stannite Cu2ZnGeTe4, electrons as charge carriers | HSE06 + SOC | (PF/τ)_max (300 K) 3.7 ×10¹⁰ W/(m K² s) | (PF/τ)_max (600 K) 11 ×10¹⁰ W/(m K² s) | (PF/τ)_max (900 K) 20 ×10¹⁰ W/(m K² s)
InAlSb2 (indium aluminum antimonide) (space group #115) | r2SCAN+rVV10 and r2SCAN (remark: signs depend on the cell's orientation) | piezoelectric charge constant (d15) 2.5 pC/N | piezoelectric charge constant (d31) 1.2 pC/N
AuInCr4S8 (space group F-43m) | r2SCAN (remark: without LO-TO splitting) | highest Γ-point phonon frequency 390 cm-1
LaY2TaO7 (lanthanum yttrium tantalum oxide) (space group #63), holes | r2SCAN + SOC | S (300 K, doping 1e+18 cm⁻³) 584 uV/K | S (300 K, doping 1e+19 cm⁻³) 387 uV/K | S (300 K, doping 1e+20 cm⁻³) 197 uV/K | S (300 K, doping 1e+21 cm⁻³) 68 uV/K